Within PET-OMat-S (machine-learned potential), Ta3NbCr8 (No. 115) is found to have a VRH shear modulus G of 70.89 GPa, a Young's modulus (Voigt–Reuss–Hill average) of 193.2 GPa, a highest Gamma-point phonon wavenumber of the calculated cell of 400.8 cm⁻¹, a mixing energy relative to TaCr2 and NbCr2 in the Fd-3m structure of -0.858 meV atom⁻¹, a νH of 0.363 and a longitudinal wave velocity of the polycrystalline aggregate of 5.602 km s⁻¹. Within DFT (LDA), SnGeSiO6 (No. 149) is found to have a calculated widest gap in the density of states around EF of 2.190 eV and a calculated E_LUMO − E_HOMO of 2.190 eV. Y3MoO6 (R-3) was studied in OFR2, where its largest on-site spin moment equals 0.001 μB. Ru3Co4Rh (No. 25) was studied in BEEF-vdW, where its DOS within ~0.4 eV of EF equals 1.236 states/eV per atom, its spin polarization ratio near the Fermi energy equals -9.07 % and its largest on-site spin moment equals 1.640 μB. S substituting for O in AlVO4 (F-43m) (1 in 16) was studied in GW (G0W0 from r2SCAN), where its calculated widest gap in the density of states around EF equals 5.546 eV and its calculated E_LUMO − E_HOMO equals 5.546 eV. A substitutional sulfur impurity at the nitrogen site in TiWN (No. 109) (on 1 of 10 sublattice sites) was studied in optB88-vdW, where its DOS within ~0.4 eV of EF equals 0.551 states/eV per atom. the Ta4W5 (101) surface (No. 139) (9.1-Å-thick slab) was studied in r2SCAN+SOC (remark: doubtful: it includes the strain energy of another functional's geometry), where its surface formation energy equals 3.55 J m⁻². Within PET-OMat-S (machine-learned potential), Y4CoNi3Sn2 (No. 8) (remark: doubtful: it relaxed to a cell whose proportions differ from the given one's by over 8%) is found to have a VRH shear modulus G of 33.47 GPa, a Young's modulus (Voigt–Reuss–Hill average) of 88.52 GPa, a highest Gamma-point phonon wavenumber of the calculated cell of 202.1 cm⁻¹, a mixing energy relative to Y2Ni2Sn and Y2Co2Sn in the Cmmm structure of 13.26 meV atom⁻¹, a νH of 0.323 and a longitudinal wave velocity of the polycrystalline aggregate of 4.335 km s⁻¹. A neutral silver vacancy in AgFeI4 (No. 82) (30-atom host supercell) was studied in DFT-HSE06 (remark: not the ground state), where its net spin magnetic moment per cell equals 24 μB and its largest on-site spin moment equals 3.783 μB. the GaAl4PAs4 (100) surface (No. 44) (6.0-Å-thick slab) was studied in HSE12s+SOC, where its calculated minimum direct energy gap equals 1.151 eV. A neutral lead vacancy in Zr5Pb3As (No. 193) (36-atom host supercell) was studied in DFT-HSE06, where its DOS within ~0.4 eV of EF equals 0.499 states/eV per atom. Within DFT (LDA), a neutral carbon vacancy in SnSi6C (No. 1) (32-atom host supercell, chemical potentials taken from the elemental phases) (remark: doubtful: it includes the strain energy of another functional's geometry) is found to have a formation enthalpy of -0.73 eV. Within DFT-HSE06, a (001)-oriented slab of Pd2Al (thickness ≈ 15 Å, Au substituted for the outermost Pd) is found to have a calculated energy gap of 0.00 eV. A substitutional niobium impurity at the germanium site in Bi2Ge3O9 (No. 176) (on 1 of 6 sublattice sites) was studied in r2SCAN+rVV10, where its calculated widest gap in the density of states around EF equals 3.423 eV and its calculated E_LUMO − E_HOMO equals 0.000 eV. the Pt3Cu (10-10) surface (No. 166) (3.9-Å-thick slab) was studied in DFT-r2SCAN, where its surface formation energy equals 1.92 J m⁻². The (11-20) surface of Zr4CuC2N (R-3m) (4.9 Å film) was studied in DFT-r2SCAN, where its ⟨dNN⟩ equals 2.236 Å, its film thickness (nucleus to nucleus) equals 3.430 Å and its shortest interatomic distance equals 2.102 Å.